Computed values

With r2SCAN+U+rVV10 shifted to the HSE06 gap, we obtain for EuMnI4 in P2/m, monoclinic a refractive index in the long-wavelength limit of 2.00, a high-frequency dielectric constant ε∞ of 3.99, an index of refraction n for 589 nm light of 2.08, a long-wavelength refractive-index anisotropy of 0.075, a double refraction for 589 nm light of 0.128 and a direct absorption onset at α = 1 μm⁻¹ of 2.60 eV.
Calculations on CsAgOsBr6 in P312, trigonal with r2SCAN+rVV10 shifted to the HSE06 gap yield a refractive index in the long-wavelength limit of 2.22, a high-frequency dielectric constant ε∞ of 4.92, an index of refraction n for 589 nm light of 1.66, a long-wavelength refractive-index anisotropy of 0.399, a double refraction for 589 nm light of 0.435 and a direct absorption onset at α = 1 μm⁻¹ of 1.30 eV.
With r2SCAN shifted to the HSE06 gap, we obtain for Ag2Hf(PO4)2 in P-3 a refractive index in the long-wavelength limit of 1.73, a high-frequency dielectric constant ε∞ of 2.99, an index of refraction n for 589 nm light of 1.75, a long-wavelength refractive-index anisotropy of 0.009, a double refraction for 589 nm light of 0.010 and an Abbe no. of 51.
With r2SCAN shifted to the HSE06 gap, we obtain for K2SrNb6F18 in R-3, rhombohedral a refractive index in the long-wavelength limit of 2.19, a high-frequency dielectric constant ε∞ of 4.79, an index of refraction n for 589 nm light of 3.36, a long-wavelength refractive-index anisotropy of 0.015, a double refraction for 589 nm light of 0.250 and a direct absorption onset at α = 1 μm⁻¹ of 2.23 eV.
With r2SCAN+rVV10 shifted to the HSE06 gap, we obtain for Fr2SnCl4 in I4/mmm, tetragonal a refractive index in the long-wavelength limit of 1.96, a high-frequency dielectric constant ε∞ of 3.83, an index of refraction n for 589 nm light of 2.45, a long-wavelength refractive-index anisotropy of 0.181, a double refraction for 589 nm light of 0.790 and a direct absorption onset at α = 1 μm⁻¹ of 2.03 eV.
With r2SCAN+rVV10 shifted to the HSE06 gap, we obtain for Cs2Pb3Br8 in C2/m, monoclinic a refractive index in the long-wavelength limit of 1.90, a high-frequency dielectric constant ε∞ of 3.61, an index of refraction n for 589 nm light of 1.97, a long-wavelength refractive-index anisotropy of 0.017, a double refraction for 589 nm light of 0.021 and an Abbe no. of 18.
With r2SCAN+rVV10 shifted to the HSE06 gap, we obtain for HfZrS4 in C2/m a refractive index in the long-wavelength limit of 2.78, a high-frequency dielectric constant ε∞ of 7.74, an index of refraction n for 589 nm light of 3.20, a long-wavelength refractive-index anisotropy of 0.417, a double refraction for 589 nm light of 0.638 and a direct absorption onset at α = 1 μm⁻¹ of 2.58 eV.
Calculations on FrAs4O6I in P6/mmm with r2SCAN+rVV10 shifted to the HSE06 gap yield a refractive index in the long-wavelength limit of 2.03, a high-frequency dielectric constant ε∞ of 4.12, an index of refraction n for 589 nm light of 2.10, a long-wavelength refractive-index anisotropy of 0.145, a double refraction for 589 nm light of 0.168 and an Abbe no. of 21.
Calculations on LaMn2O5 in Pbam with r2SCAN+U shifted to the HSE06 gap yield a refractive index in the long-wavelength limit of 2.25, a high-frequency dielectric constant ε∞ of 5.06, an index of refraction n for 589 nm light of 2.35, a long-wavelength refractive-index anisotropy of 0.158, a double refraction for 589 nm light of 0.178 and an Abbe no. of 16.
Calculations on BaInSb in P3m1, trigonal with r2SCAN+rVV10 shifted to the HSE06 gap yield a refractive index in the long-wavelength limit of 4.26, a high-frequency dielectric constant ε∞ of 18.1, an index of refraction n for 589 nm light of 3.93, a long-wavelength refractive-index anisotropy of 0.648, a double refraction for 589 nm light of 0.627 and a direct absorption onset at α = 1 μm⁻¹ of 0.83 eV.
Calculations on Li3Ni2RuO6 in C2/m, monoclinic with r2SCAN+U shifted to the HSE06 gap yield a refractive index in the long-wavelength limit of 2.39, a high-frequency dielectric constant ε∞ of 5.72, an index of refraction n for 589 nm light of 3.06, a long-wavelength refractive-index anisotropy of 0.308, a double refraction for 589 nm light of 0.992 and a direct absorption onset at α = 1 μm⁻¹ of 2.16 eV.
With r2SCAN shifted to the HSE06 gap, we obtain for Na3Y2AcS6 in C2/m a refractive index in the long-wavelength limit of 2.17, a high-frequency dielectric constant ε∞ of 4.73, an index of refraction n for 589 nm light of 2.27, a long-wavelength refractive-index anisotropy of 0.099, a double refraction for 589 nm light of 0.119 and an Abbe no. of 16.